Q: What does HSE06-D3(BJ)//r2SCAN+rVV10 give for the etch step *NH + HCl(g) → Cl (on 1 Si) + *NH-H (HCl splitting its H-Cl bond; once the site has reacted with 1 HCl) on β-Si3N4(10-10) surface without terminating groups (1.32 nm² cell) (remark: not checked against measurements; other bonds change too)?
A: The ΔE (separated reactants → product) is -4.18 eV.

Task: estimate the HSE06 at r2SCAN's lattice result for a pair made of an interstitial F atom and Al replacing Si in alpha-quartz silica (charge -1, C1 symmetry, atom: the defect's Al, with 4 O as neighbours).
Answer: largest wavenumber from the one-atom partial Hessian (rest of the lattice frozen) 619 cm⁻¹

Q: What does harmonic transition-state theory on r2SCAN+rVV10//rev-vdW-DF2 give for the reaction Ru(acac)2(CO)2* → Ru(CH3C(O)CHC(CH2)O)(acac)(CO)2* + H* on Ru(10-11) (acac: acetylacetonate) (remark: the same calculation in rev-vdW-DF2 missed its lab check on barriers; close to its periodic image, so may depend on the cell's size)?
A: The log10 of the rate constant of the forward reaction in s⁻¹ at 200 °C is 12.1, the log10 of the rate constant of the forward reaction in s⁻¹ at 300 °C is 12.2, the log10 of the rate constant of the forward reaction in s⁻¹ at 400 °C is 12.3, the log10 kb (s⁻¹ per site, unit coverages) at 300 °C is 3.0 and the base-10 logarithm of the reactive sticking coefficient at 300 °C is 0.0.

Task: estimate the r2SCAN+rVV10 on r2SCAN geometries result for an extra Ni atom in phosphosilicate glass with one P to eight Si (charge 0, mean over cells) (remark: not checked against measurements; the glass is a bond-switching model; an electronic state is unsure).
Answer: Em for migration 10 Å away from the lowest-energy site 2.06 eV

Q: What does HSE06 give for Be on Ga's site next to Li on Ga's site in β-Ga2O3 [C2/m] (charge 0, spin 1/2, on the Ga site with 4 O at a mean 1.84 Å and the Ga site with 4 O at a mean 1.84 Å, about C1 symmetry, nucleus: Li with 4 O at 1.85 to 2.10 Å, part of the defect, 1.93 Å from the atom with the most spin)?
A: The smallest-magnitude principal value of the ⁷Li hyperfine tensor is 1.99 MHz, the ⁷Li principal hyperfine coupling constant of intermediate magnitude is -4.79 MHz and the ⁷Li principal hyperfine coupling constant of largest magnitude is -5.76 MHz.

Q: What does r2SCAN+rVV10//rev-vdW-DF2 give for RhCl(PF3)2 on Rh(100) (remark: the same calculation in rev-vdW-DF2 missed its lab check on binding energies; a bond is so stretched that an adsorbate may be little more than its pieces; some starts fell apart, so it may be short-lived)?
A: The harmonic ΔG_ads at 200 °C, 10 Pa is -3.21 eV, the harmonic ΔG_ads at 300 °C, 10 Pa is -2.93 eV and the harmonic ΔG_ads at 400 °C, 10 Pa is -2.66 eV.

Q: What does r2SCAN with half a core hole give for the mean spectrum of 8 random O atoms in a-InGaZnO (In:Ga:Zn = 2:1:1) (defect-free, quenched sample 6, 1 eV broadening, energy scale calibrated to ZnO's measured peak) (remark: not checked against measurements; a learned potential made the glass)?
A: The O K-edge XANES peak height (absolute cross section, peak 1 of 2) is 1.00 Mb and the cross section at the 2nd of 2 maxima in the O K-edge NEXAFS is 0.90 Mb.

Task: estimate the r2SCAN+rVV10 on rescaled r2SCAN geometries result for oxygen trapped by the carbon vacancy in tantalum hemicarbide [P-3m1, No. 164] (remark: not checked against measurements).
Answer: log10 of the vacancy-to-host-atom ratio at which half of the oxygen is trapped at 100 °C -34.7, log10 of the vacancy-to-host-atom ratio at which half of the oxygen is trapped at 400 °C -19.4 and log10 of the vacancy-to-host-atom ratio at which half of the oxygen is trapped at 800 °C -12.3

Q: What does TASK on r2SCAN geometries give for F-43m BP with [Ge_B] = 1.3×10²¹ cm⁻³ (3.12% of B sites) (periodic array of neutral dopants, at the undoped r2SCAN lattice, no spin-orbit coupling) (remark: not checked against measurements)?
A: The doping-induced valence band edge shift (aligned at the host cores) is -0.027 eV, the remaining spectral weight at the top of the valence band is 99 %, the proportion of the VBM wavefunction residing on Ge is 1.9 %, the doping-induced conduction band edge shift (aligned at the host cores) is -0.129 eV, the unfolded spectral weight of the conduction band minimum is 97 % and the projection of the CBM state onto Ge is 4.6 %.

Q: What does PBEsol on r2SCAN geometries give for a Re substitutional in hafnium [P6_3/mmc, No. 194] (remark: not checked against measurements)?
A: The E_sol(Re) vs. bulk Re is 0.87 eV.

Task: estimate the HSE06 result for a pair made of a vacant O site and Lu replacing Hf in monoclinic hafnium oxide [P2_1/c, No. 14] (in its lowest form at each charge) (remark: its two charges lie on unlike sites or axes; not checked against measurements).
Answer: acceptor ionization energy (0/1-) 4.52 eV, rate of change with pressure of ET − EV for the (0/-1) level 8 meV/GPa and pressure dependence of the (0/-1) level depth below EC, d(EC − ET)/dP -7 meV/GPa

Task: estimate the HSE06-D3(BJ)//r2SCAN+rVV10 result for the reaction SiH2Cl* → SiH2* + Cl* (decomposition of an adsorbed fragment; the group's Cl moves to a surface Si atom that is three or more bonds from its site, and its Si atom bonds to a surface Si atom that is two bonds from its site) at the two atoms of one dimer (Si-SiH2Cl and Si-Cl) on otherwise clean Si(001)-(2×1) with one C substituent in the nearest equivalent top site unbonded to the site (2.36 nm² cell) (remark: not checked against measurements; a state with two lone dangling bonds may have a lower, spin-polarized form; the reference surface relaxed to a lower form).
Answer: net energy change on reaction, ΔE -0.41 eV